HfZrTa2V4Ge4 (I4mm) | hybrid DFT (HSE06) | formation energy -0.7 eV/atom